{"compound": "CoGaF₆", "space_group": "No. 148", "method": "PBEsol+U", "remark": "doubtful: the average over energy may be far from the value at the Fermi level itself, and can even change the other way", "density of states within about 0.2 eV of the Fermi energy [states/eV per atom]": 0.588}
{"compound": "MoHfSe₄", "space_group": "No. 8", "method": "r2SCAN+D3(BJ)", "density of states within about 0.2 eV of the Fermi energy [states/eV per atom]": 0.524}
{"compound": "W₃Cr₃Ge₂", "space_group": "No. 155", "method": "LDA", "density of states within about 0.2 eV of the Fermi energy [states/eV per atom]": 0.658}
{"compound": "Cd3GeS3Te", "space_group": "Amm2", "system": "on the lattice of Cd3SnS3Te", "method": "WC", "density of states within about 0.2 eV of the Fermi energy [states/eV per atom]": 0.086}
{"compound": "In₃Ni₅", "space_group": "No. 65", "method": "PBEsol", "density of states within about 0.2 eV of the Fermi energy [states/eV per atom]": 0.578, "Hill shear modulus [GPa]": 45.38, "Hill-averaged Young's modulus [GPa]": 124.0, "isotropic Poisson ratio (VRH)": 0.366, "polycrystalline longitudinal elastic wave velocity v_l [km/s]": 4.718, "v_t (polycrystal) [km/s]": 2.169}
{"compound": "Fe₃Si₂", "space_group": "No. 166", "system": "(0001) in-plane biaxial strain of -0.75%", "method": "r²SCAN", "density of states within about 0.2 eV of the Fermi energy [states/eV per atom]": 0.458, "spin polarization P close to the Fermi level [%]": -14.53, "largest on-site spin moment [Bohr magnetons]": 2.213}
{"compound": "CdSiAsN", "space_group": "No. 24", "method": "PBEsol", "density of states within about 0.2 eV of the Fermi energy [states/eV per atom]": 0.049}
{"compound": "AuPtRh₂Mg₄", "space_group": "No. 166", "system": "(0001) in-plane biaxial strain of -0.5%", "method": "r²SCAN", "density of states within about 0.2 eV of the Fermi energy [states/eV per atom]": 0.153, "elastic strain energy [meV/atom]": 0.695, "half-trace of the in-plane stress tensor (compression negative) [GPa]": -1.393}